Computed values

Compound; Case; Theory; Remark; Result
loss of the cyclo-CCHCHCHCH ligand from Mo(cyclo-CCHCHCHCH)(CO)2(NO)* to the Mo(110) surface, leaving Mo(CO)2(NO)*; -; rev-vdW-DF2; the barrier may be far too high, as the path may not begin at the reactant's lowest pose; "Mo-C distance in the transition state (breaking bond) 2.67 Å; net Bader charge on the adsorbate in the transition state -3.48 e"
monoclinic HfO2; Nb_Hf-Si_Hf associate, spin-polarized, total moment 1 μB at charge state 0 and 2 μB at charge state -1, not the lowest-energy structure but a metastable one at charge state -1; HSE06 + one-dimensional multiphonon theory; such values missed their lab check badly, and real capture can be far faster; "direct multiphonon capture cross-section at 300 K (electron capture at charge 0) 7e-15 cm²; direct multiphonon capture cross-section at 150 K (electron capture at charge 0) 1.1e-14 cm²; direct multiphonon capture cross-section at 450 K (electron capture at charge 0) 5.2e-15 cm²; direct multiphonon capture coefficient at 300 K (electron capture at charge 0) 6.6e-08 cm³/s; activation energy of the capture cross-section near 300 K (electron capture at charge 0) -0.02 eV"
(11-20) surface of AlN, otherwise clean; "reaction NH3(g) + Cl* → NH2* + HCl(g) (exchange with a surface group; the molecule's H atom bonds to the surface group's Cl atom, and the rest of the molecule stays on the surface) at a surface Al atom, with H bound to one N next to the site, in a cell of 1.07 nm²"; RPBE//r²SCAN+rVV10; "not checked against measurements; a lower path may exist; no saddle was found"; activation barrier (from the adsorbed state) 2.20 eV
C-type (bixbyite) In2O3(111) without adsorbates; "C atom (bonded to 3 H and N; 4.9 Å above the adsorbate-free surface's top heavy atom; one of 2 alike) of intact adsorbed Hf(NEtMe)4, adsorbed at a surface density of 0.56 × 10¹⁴ per cm²"; PBEsol ΔSCF on r²SCAN+rVV10 geometries; not checked against measurements; core-level C 1s binding-energy shift (relative to C bonded to 3 H and N in gaseous Hf(NEtMe)4, a mean over 4 such atoms) -0.12 eV